Computed values

| Crystal | Symmetry | System | Theory | Remark | Surface energy γ [J m-2] |
|---|---|---|---|---|---|
| NaBaHfSbO$_{6}$ | P4$_{2}$/mmc, tetragonal | (1 1 0) facet | DFT (r2SCAN) | may be polar | 1.3 |
| aluminum(I) oxide | P-3m1, trigonal | (10-10) facet | r2SCAN+rVV10 | - | 1.2 |
| Zr$_{6}$ON$_{2}$ | Pnnm, orthorhombic | (0 1 0) facet | DFT (r2SCAN) | - | 2.4 |
| TlScW$_{2}$O$_{8}$ (thallium scandium tungsten oxide) | P2/c, monoclinic | (1 0 0) facet | DFT (r2SCAN) | may be polar | 0.8 |
| W$_{2}$Al$_{3}$Si (tungsten aluminum silicide) | C222$_{1}$, orthorhombic | (1 0 1) facet | DFT (r2SCAN) | - | 2.2 |
| BaCaLaZnO$_{4}$F | Fmmm, orthorhombic | (1 0 1) facet | DFT (r2SCAN) | - | 0.9 |
| Ti3WC4 | R-3m | (10-14) surface | DFT (r2SCAN) | - | 2.5 |
| ScTe$_{2}$ (scandium telluride) | Pa-3, cubic | (2 1 0) facet | r2SCAN+rVV10 | - | 0.3 |
| NaTaPd6 | Pmmn | (001) surface | DFT (r2SCAN) | - | 0.9 |
| RbY3S4 | R-3m | (01-18) surface | r2SCAN+rVV10 | - | 0.7 |
| Rb$_{3}$LiHf$_{11}$Te$_{24}$ (rubidium lithium hafnium telluride) | P-1, triclinic | (0 0 1) facet | r2SCAN+rVV10 | - | 0.1 |
| Na$_{6}$(BO$_{4}$)(BO$_{3}$) | P2$_{1}$, monoclinic | (1 0 2) facet | DFT (r2SCAN) | - | 0.6 |